{"compound": "RePdAs", "space_group": "P-62m", "method": "DFT-PBE", "density of electronic states g(E) within roughly 0.2 eV on either side of the Fermi level [states/eV per atom]": 0.786}
{"compound": "Au3PdSn4", "space_group": "P-3m1", "method": "revPBE", "density of electronic states g(E) within roughly 0.2 eV on either side of the Fermi level [states/eV per atom]": 0.338}
{"compound": "Mo3Fe3AlGe", "space_group": "Pm", "system": "+2.4% biaxial strain in the (010) plane", "method": "SCAN", "density of electronic states g(E) within roughly 0.2 eV on either side of the Fermi level [states/eV per atom]": 0.515, "spin polarization near EF [%]": -6.25, "maximum spin magnetic moment on a single atom [Bohr magnetons]": 2.620}
{"compound": "TiNbN2", "space_group": "P4/mmm", "method": "DFT (LDA)", "density of electronic states g(E) within roughly 0.2 eV on either side of the Fermi level [states/eV per atom]": 0.457}
{"compound": "WNI", "system": "2D slab, on the lattice of WNBr", "method": "DFT (LDA)", "density of electronic states g(E) within roughly 0.2 eV on either side of the Fermi level [states/eV per atom]": 0.398}
{"compound": "InNbS4", "space_group": "R-3m", "system": "at 5 GPa", "method": "DFT-PBE", "remark": "doubtful", "density of electronic states g(E) within roughly 0.2 eV on either side of the Fermi level [states/eV per atom]": 0.480}
{"compound": "Ti2CN", "space_group": "P4/mmm", "system": "-0.8% uniaxial strain along [100]", "method": "DFT-PBEsol", "density of electronic states g(E) within roughly 0.2 eV on either side of the Fermi level [states/eV per atom]": 0.306, "average Fermi velocity [10⁵ m/s]": 6.123, "strain-induced change in total energy [meV atom⁻¹]": 0.986, "uniaxial normal stress (compression negative) [GPa]": -4.064}
{"compound": "W3Pd2Si4", "space_group": "C2/m", "method": "DFT-PBEsol", "density of electronic states g(E) within roughly 0.2 eV on either side of the Fermi level [states/eV per atom]": 0.578}
{"compound": "ScTiN2", "space_group": "Pmmn", "system": "on the lattice of ScInN2", "method": "DFT-PBE", "density of electronic states g(E) within roughly 0.2 eV on either side of the Fermi level [states/eV per atom]": 0.402}
{"compound": "NbWS4", "space_group": "Cm", "system": "+5.4% shear strain between [001] and [010]", "method": "GFN1-xTB (tight binding)", "density of electronic states g(E) within roughly 0.2 eV on either side of the Fermi level [states/eV per atom]": 0.714, "strain-induced change in total energy [meV atom⁻¹]": 7.762, "σ_shear [GPa]": 2.819}
{"compound": "ZrCl3", "space_group": "P6_3/mcm", "system": "-3.6% biaxial strain in the (10-10) plane", "method": "rev-vdW-DF2", "remark": "doubtful: the average over energy may be far from the value at the Fermi level itself, and can even change the other way", "density of electronic states g(E) within roughly 0.2 eV on either side of the Fermi level [states/eV per atom]": 0.355}
{"compound": "MnFePt", "space_group": "P3m1", "method": "RPBE", "density of electronic states g(E) within roughly 0.2 eV on either side of the Fermi level [states/eV per atom]": 1.301, "average Fermi velocity [10⁵ m/s]": 3.219}
{"compound": "AuZn3", "space_group": "Pm-3m", "method": "DFT-PBEsol", "density of electronic states g(E) within roughly 0.2 eV on either side of the Fermi level [states/eV per atom]": 0.242, "average Fermi velocity [10⁵ m/s]": 13.37, "arithmetic mean of the Voigt and Reuss shear moduli [GPa]": 24.81, "E_Hill [GPa]": 69.57, "second-order elastic constant C11 [GPa]": 150.0, "second-order elastic constant C12 [GPa]": 102.6}
{"compound": "shandite Ni3Sn2S2", "system": "+2% biaxial strain in the (11-20) plane", "method": "vdW-DF2", "density of electronic states g(E) within roughly 0.2 eV on either side of the Fermi level [states/eV per atom]": 0.458, "strain-induced change in total energy [meV atom⁻¹]": 3.096, "⟨σ∥⟩ (tension positive) [GPa]": 1.204}
{"compound": "rock-salt ZrN", "method": "DFT (LDA)", "density of electronic states g(E) within roughly 0.2 eV on either side of the Fermi level [states/eV per atom]": 0.319, "average Fermi velocity [10⁵ m/s]": 10.53}
{"compound": "TiN", "space_group": "P6_3/mmc", "system": "-1% uniaxial strain along [11-20]", "method": "BLYP", "density of electronic states g(E) within roughly 0.2 eV on either side of the Fermi level [states/eV per atom]": 0.553}
{"compound": "Ag3In4", "space_group": "I4/mmm", "method": "PBE+D3(BJ)", "density of electronic states g(E) within roughly 0.2 eV on either side of the Fermi level [states/eV per atom]": 0.319}
{"compound": "K2NiF4-type Ba2RuO4", "space_group": "I4/mmm", "system": "-2% uniaxial strain along [100]", "method": "DFT-PBEsol", "density of electronic states g(E) within roughly 0.2 eV on either side of the Fermi level [states/eV per atom]": 0.526, "strain-induced change in total energy [meV atom⁻¹]": 1.773, "uniaxial normal stress (compression negative) [GPa]": -2.281}
{"compound": "CuO", "space_group": "P4_2/mmc", "method": "rSCAN", "density of electronic states g(E) within roughly 0.2 eV on either side of the Fermi level [states/eV per atom]": 0.534, "average Fermi velocity [10⁵ m/s]": 3.096}
{"compound": "ordered Hf0.25Ti0.75", "space_group": "Imm2", "system": "-2.4% uniaxial strain along [100]", "method": "DFT-r2SCAN", "density of electronic states g(E) within roughly 0.2 eV on either side of the Fermi level [states/eV per atom]": 0.884, "average Fermi velocity [10⁵ m/s]": 3.064}
{"compound": "ZnAl", "space_group": "R-3m", "system": "+3% biaxial strain in the (0001) plane", "method": "LAK", "density of electronic states g(E) within roughly 0.2 eV on either side of the Fermi level [states/eV per atom]": 0.285, "average Fermi velocity [10⁵ m/s]": 15.27, "strain-induced change in total energy [meV atom⁻¹]": 9.491, "⟨σ∥⟩ (tension positive) [GPa]": 3.429}
{"compound": "Pb4C3Ge", "space_group": "P-43m", "system": "-0.75% uniaxial strain along [110]", "method": "DFT-PBE", "density of electronic states g(E) within roughly 0.2 eV on either side of the Fermi level [states/eV per atom]": 0.202, "strain-induced change in total energy [meV atom⁻¹]": 0.393, "uniaxial normal stress (compression negative) [GPa]": -0.666}
{"compound": "CuIn", "space_group": "P4/mmm", "method": "DFT-PBEsol", "density of electronic states g(E) within roughly 0.2 eV on either side of the Fermi level [states/eV per atom]": 0.370}
{"compound": "SmY2O4Cl", "space_group": "P4/mmm", "method": "DFT-PBE", "density of electronic states g(E) within roughly 0.2 eV on either side of the Fermi level [states/eV per atom]": 0.601, "spin polarization near EF [%]": 100, "maximum spin magnetic moment on a single atom [Bohr magnetons]": 4.972}